DFT results

With BEEF-vdW on rescaled rev-vdW-DF2 geometries, we obtain for subsurface interstitial Cl under the Al/Ir-terminated IrAl(110) surface (2.0 Cl atoms/nm², most stable site 2.15 to 4.3 Å deep) (remark: the same calculation in rev-vdW-DF2 missed its lab check on pure metals; a whole plane shifted sideways, so it may depend on the slab's size) an absorption energy (Cl taken from gaseous HCl minus ½ H2, negative if exothermic) of 7.95 eV and an energy relative to Cl on the surface of 8.76 eV.
With HSE06 (relaxed in HSE06), we obtain for nitrogen substituting for oxygen in amorphous indium zinc oxide with In:Zn = 5:1 (at an O site originally bonded to In at 2.04 Å, In at 2.11 Å, In at 2.15 Å, Fermi level at the conduction band minimum, against ½N2 and ½O2) (remark: a learned potential made the glass; not checked against measurements, and a related check on crystals missed; one site in one model) a formation energy (charge +1) of 5.45 eV, a formation energy (charge 0) of 4.54 eV and a formation energy (charge -1) of 4.24 eV.
Calculations on the gas-phase dissociative ionization e⁻ + RuCp(allyl) → Ru(allyl)⁺ + Cp + 2 e⁻ with r2SCAN-D4//ωB97X-D3(BJ) (remark: not checked against measurements) yield a thermochemical threshold energy at 0 K of 10.84 eV.
With harmonic transition-state theory on optB88-vdW//rev-vdW-DF2, we obtain for the elementary step SiHN(CH3)2* → SiN(CH3)2* + H* on the Si-terminated (210) surface of HfSi (cell with b < c < a) (remark: the same calculation in rev-vdW-DF2 missed its lab check on barriers) a log10 of the forward rate constant in s⁻¹ (200 °C) of 7.4, a log10 of the forward rate constant in s⁻¹ (300 °C) of 8.4, a log10 of the forward rate constant in s⁻¹ (400 °C) of 9.1 and a log10 of the backward rate constant in s⁻¹ (300 °C, per site at unit coverages) of 10.4.
Calculations on a free pair of neutral helium and technetium atoms (lowest electronic state found, classical scattering by the repulsive part of the potential, Tc striking He at rest, by laboratory energy) with scalar-relativistic r2SCAN (remark: not checked against measurements) yield a nuclear stopping cross section (at 2546 eV) of 299 eV Å², a nuclear stopping cross section (at 7638 eV) of 462 eV Å², a nuclear stopping cross section (at 25461 eV) of 631 eV Å² and a nuclear stopping cross section (at 76383 eV) of 662 eV Å².
With r2SCAN meta-GGA, we obtain for an O atom (bonded to 2 Ga and 1 Zn; 3.65 Å from the defect) at an O vacancy holding two H (charge +2; as one H on metal and a hydroxyl; the missing O was bonded to 2 Ga and 1 Zn; nearest metals Ga at 1.7 Å, Ga at 1.9 Å, In at 4.0 Å, Ga at 4.0 Å and Zn at 4.2 Å) in low-density amorphous structure of InGaZnO4 at 5.24 grams per cubic centimetre (remark: not checked against measurements; a learned potential made the glass; without the cell's charged background, about 0.2 eV higher per unit of positive charge; with the core hole its sign may differ) an initial-state O 1s binding-energy shift (relative to its element's mean in the defect-free film) of 0.24 eV and an initial-state O 1s binding-energy shift (relative to the same atom without the defect) of 0.08 eV.
With r2SCAN meta-GGA, we obtain for the v_{O}-H_{i} complex in HfSiO4 in #141 (charge -3, C1 symmetry, atom: the defect's H, with 1 Si, 2 Hf and 1 O as neighbours) an on-site force constant (stiffest axis, with all other atoms held) of 10.6 eV/Å², an on-site force constant (middle axis, with all other atoms held) of 6.23 eV/Å², an on-site force constant (softest axis, with all other atoms held) of 1.37 eV/Å² and a harmonic zero-point energy with H less that with D of 65 meV.
With ωB97M-V//r2SCAN+rVV10, we obtain for the ligand transfer F* + BCl3 → Cl* + BFCl2, which hands Cl to the added Hf atom (originally bonded to 6 F) on HfF4(100) with one added HfF4 unit (1.52 nm² cell) (remark: r2SCAN+rVV10 missed its lab check on barriers; a higher saddle may lie on the way) an activation barrier (from the adsorbed state) of 0.58 eV, a transition-state energy (relative to the separated reactants) of -0.36 eV, a reverse barrier (from the adsorbed products) of 0.32 eV and an overall barrier (largest rise from any state to a later one, desorption included) of 0.58 eV.
With ωB97M-V without VV10//ωB97X-D3(BJ), we obtain for gaseous Sb(OH) (name: hydroxoantimony) a dipole moment of 1.51 D.
Calculations on a Hf_{Pb} center in ordered PbZr0.5Ti0.5O3 in #160 (on the 3a site with 9 O neighbours at a mean 2.77 Å) with r2SCAN with HSE06 band edges + a polaron self-interaction correction (remark: a lower state may be missing; spin-orbit coupling matters here, and is left out; less sure for a partly filled d or f shell; the host's gap is unsure) yield a transition level above valence band (+2/+1) of 3.17 eV and a transition level below conduction band (+2/+1) of 0.71 eV.
With rev-vdW-DF2, we obtain for CHCCHCHCHC on the Ru/Si-terminated CsCl-type RuSi(110) surface a net Bader charge on the adsorbate of -1.84 e, a work function change on adsorption (one adsorbate per 0.97 nm²) of -0.63 eV and a highest harmonic wavenumber of the adsorbate of 3078 cm-1.
Calculations on the etch step (*O)2SiF2 + CF4(g) → (*O)SiF3 + *OCF3 (CF4 breaking the Si-O back bond) on amorphous SiO2 with 4.1 F per nm² (at the Si that starts bonded to F at 1.56, F at 1.58, O at 1.60 and O at 1.61 Å, whose 1.61 Å bond breaks, 1.45 nm² cell) with HSE06-D3(BJ)//r2SCAN+rVV10 with a CCSD(T) cluster correction (remark: not checked against measurements; one patch of a glass that a learned potential made; one site of one small amorphous model; the surface is metastable, as it has a lower form) yield an adsorption energy before reaction (negative if bound) of -0.22 eV and a reaction energy (from the separated reactants to the product) of 0.13 eV.